We ran r2SCAN+rVV10 shifted to the HSE06 gap on Pb2InNpBr8 (P2/m) and found that its refractive index (589 nm, 33° from c) is 2.09, its real part of the refractive index at 589 nm with the electric field 32° off the a axis is 2.11 and its refractive index at 589 nm for light polarized along b is 2.15.

We ran r2SCAN+U+rVV10 on In2GaTiBr6 (P-1) and found that its electron effective mass at 15° from the b axis is 1.4 m_0, its electron effective mass me* at 20° to [1−11] is 2.9 m_0 and its me* at 17° from the (100) plane normal is 9.5 m_0.

When Zr2NiAu (Amm2) is calculated with DFT-r2SCAN, the bulk modulus K is 146 GPa.

When Rb3NdAc2O6 (C2/m) is calculated with DFT-r2SCAN, the ΔHf is -2.76 eV atom⁻¹.

We ran r2SCAN+U on Sr3Fe2GaO9 (P-3m1) and found that its number of electrons in occupied 2p states per O atom is 5.1 and its oxygen 2p band centre (filled states only, Fermi level at zero) is -2.32 eV.

When Sr3Ge5 (Fdd2) is calculated with DFT-r2SCAN, the ΔHf is -0.58 eV atom⁻¹.

When KBiCl6 (P1) is calculated with r2SCAN+rVV10 shifted to the HSE06 gap, the index of refraction at 36° to the b-axis for a wavelength of 589 nm is 1.86, the refractive index (589 nm, 36° from c) is 1.93 and the real part of the refractive index at 589 nm with the electric field 43° off the a axis is 2.57.

When Ni2RhPd (I4/mmm) is calculated with DFT-r2SCAN, the first-neighbor distance r(Ni–Pd) is 2.60 Å and the first-neighbor distance r(Ni–Rh) is 2.60 Å.

We ran DFT-r2SCAN on La(OH)Se (P2_1/m) and found that its ΔHf is -2.22 eV atom⁻¹.

When TlBiSnCl6 (P4_2nm) is calculated with r2SCAN+rVV10, the principal component of the electric field gradient at the thallium site is -1.79 ×10²¹ V/m², the thallium electric field gradient (EFG) asymmetry parameter is 0.87, the principal component of the electric field gradient at the bismuth site is -8.26 ×10²¹ V/m², the bismuth electric field gradient (EFG) asymmetry parameter is 0.86, the magnitude of the Bi quadrupole coupling constant is 84.3 MHz and the highest Bi NQR frequency is 13.2 MHz.

We ran DFT-r2SCAN on U2Co3Si5 (Ibam) and found that its total magnetic moment per atom is 0.00 μB/atom.

We ran DFT-HSE06 on Cs2ZnTiS4 (Fddd) and found that its calculated min. direct gap is 3.49 eV and its calculated band gap with SOC is 3.49 eV.